Computed values

Formula & Symmetry & Functional & Bulk resistivity at room temperature [μΩ·cm] \\
\hline
Hf$_{3}$ZrN$_{4}$ & Cmmm & r2SCAN & 18.6 \\